Calculated properties

| formula | space group | case | functional | remark | surface energy [J/m²] |
|---|---|---|---|---|---|
| WMoC | P21/c | (001) surface, 9.1 Å film | DFT (PBEsol) | - | 3.49 |
| NaCr2S4 | P2/m, monoclinic | (110) face, thickness t = 14.9 Å | DFT (PBE) | - | 0.34 |
| CuAu-type NiPt | - | (110) face, thickness t = 11.5 Å | DFT-LDA | doubtful: it includes the strain energy of another functional's geometry | 2.81 |
| rutile MgF2 | P42/mnm | (001) surface, 6.2 Å film | PET-MAD-S 1.6 (machine-learned potential) | - | 1.10 |
| MgZnSSe | P3m1, trigonal | (11-20) face, thickness t = 16.1 Å | DFT (PBE) | - | 0.29 |
| cubic InN | - | (110) face, thickness t = 5.4 Å | DFT (PBE) | - | 1.31 |
| Rb2SnF6 | P-3m1, trigonal | (10-10) face, thickness t = 16.1 Å | DFT-LDA | doubtful: it includes the strain energy of another functional's geometry | 0.27 |
| Pt2GeSi | P21/c, monoclinic | (001) face, thickness t = 11.0 Å | DFT-LDA | doubtful: it includes the strain energy of another functional's geometry | 1.58 |
| InAlSbBi | R3m, rhombohedral | (11-20) face, thickness t = 6.9 Å | PBE+D3(BJ) | - | 0.59 |
| Ni3Fe | Pmmn, orthorhombic | (100) face, thickness t = 6.0 Å | DFT (PBEsol) | - | 2.36 |
| cubic AlN | F-43m, cubic | (110) face, thickness t = 6.2 Å | DFT-LDA | - | 2.60 |
| NiTeSe | P3m1, trigonal | (11-20) face, thickness t = 5.5 Å | DFT (PBEsol) | - | 0.77 |
| Si5C | P3m1, trigonal | (11-20) face, thickness t = 3.6 Å | DFT (r2SCAN) | doubtful: it includes the strain energy of another functional's geometry | 0.79 |
| W5Mo | Cmmm, orthorhombic | (010) face, thickness t = 9.0 Å | EAM (force field) | - | 2.50 |
| rock-salt CsF | Fm-3m, cubic | (110) face, thickness t = 12.6 Å | RPBE | - | 0.29 |
| CuInSe2 | P3m1, trigonal | (11-20) face, thickness t = 4.1 Å | PBE+D3(BJ) | doubtful: it includes the strain energy of another functional's geometry | 0.45 |
| TiAl3-type Pd3In | - | (100) face, thickness t = 4.1 Å | DFT (PBE) | doubtful: it includes the strain energy of another functional's geometry | 1.27 |
| HfZrO4 | Pmmn, orthorhombic | (010) face, thickness t = 5.4 Å | DFT (PBEsol) | - | 1.82 |
| CoPdGeSi | P21, monoclinic | (001) face, thickness t = 9.4 Å | MACE-MPA-0 (machine-learned potential) | - | 1.00 |
| HfTiO4 | P2/c | (001) surface, 5.1 Å film | DFT (PBE) | - | 1.04 |
| Cd3SSeTe | Cm, monoclinic | (010) face, thickness t = 8.8 Å | SevenNet-l3i5 (machine-learned potential) | - | 0.24 |
| w-BN | P63mc | (10-10) surface, 6.6 Å film | PW91 | doubtful: it includes the strain energy of another functional's geometry | 0.30 |
| VB | Fm-3m, cubic | (110) face, thickness t = 7.6 Å | PET-MAD-S 1.6 (machine-learned potential) | - | 3.98 |
| Li4RhH4 | I4/m | (001) surface, 6.1 Å film | SevenNet-0 (machine-learned potential) | - | 0.44 |